First-principles data

Q: What does DFT (r2SCAN) give for ZrCo$_{12}$B$_{6}$ (No. 166)?
A: The enthalpy of formation is -0.20 eV atom⁻¹.

Q: What does r²SCAN+rVV10 give for SrPd$_{2}$Bi$_{2}$ (No. 12)?
A: The enthalpy of formation is -0.61 eV atom⁻¹.

Task: estimate the DFT (r2SCAN) result for L21 Ru$_{2}$VSi.
Answer: enthalpy of formation -0.64 eV atom⁻¹

Q: What does DFT (r2SCAN) give for Ba2Sr6RhAu (Fm-3m)?
A: The enthalpy of formation is -0.26 eV atom⁻¹.

Q: What does DFT (r2SCAN) give for BaMnAl$_{4}$ (No. 51)?
A: The enthalpy of formation is -0.22 eV atom⁻¹.

Task: estimate the r²SCAN+U result for SrCaMn$_{2}$O$_{6}$ (No. 65).
Answer: enthalpy of formation -2.50 eV atom⁻¹

Task: estimate the DFT (r2SCAN) result for Mg$_{4}$PdGa (No. 15).
Answer: enthalpy of formation -0.30 eV atom⁻¹

Task: estimate the r²SCAN+rVV10 result for Rb2GeCl4F2 (C2/m).
Answer: enthalpy of formation -2.12 eV atom⁻¹